First-principles data

* KRbMn2O3 (R-3m, rhombohedral), at a pressure of 3 GPa: PET-OMat-S (machine-learned potential) atomic volume 22 Å³ per atom